Calculated properties

Crystal & Symmetry & System & Functional & Remark & Result & observed \\
\hline
CdInAlO$_{4}$ & R3m & -1.6% (11$\bar{2}$0) biaxial strain & DFT (PBEsol) & doubtful & hole mass (harmonic mean over directions) 2.515 m_e & - \\
Ge5SiN8 & R-3m & - & DFT (PBEsol) & - & lattice constant a 5.764 Å; lattice constant c 14.10 Å; density 6.180 g/cm³; mean distance to the nearest neighbour 1.907 Å; shortest distance from Ge to its first shell of neighbours 1.872 Å; longest distance from Ge to its first shell of neighbours 1.991 Å & - \\
Al$_{4}$P$_{2}$AsSb & Pmm2 & under 6 GPa & DFT (PBE) & - & mean electron mass 0.26 electron masses & - \\
K2TaNbO6 & P4mm & +1.5% uniaxial strain along [100] & WC & - & calculated band gap 1.50 eV & unstrained KTa0.5Nb0.5O3 (alloy): band gap 3.6 eV \\
Co3Pd & Imm2 & spins ferromagnetic & LAK & - & density of states within about 0.4 eV of the Fermi level 0.774 states/eV per atom; spin polarisation near the Fermi level -69.49 %; largest spin moment on one atom 2.055 μB & - \\
Cd$_{2}$HgF$_{6}$ & P$\bar{3}$m1 & - & r2SCAN meta-GGA & - & volume 13.5 Å³ per atom & - \\
SnGe$_{5}$N$_{8}$ & R$\bar{3}$m & uniaxial strain ∥ [1$\bar{1}$00]: +1% & DFT (PBE) & - & mean transverse strain -0.200 % & - \\
ZnCo2Ge & Fm-3m & - & SCAN & - & density of states within about 0.2 eV of the Fermi level 0.474 states/eV per atom; mean Fermi velocity 5.448 10⁵ m/s; largest spin moment on one atom 0.619 μB & - \\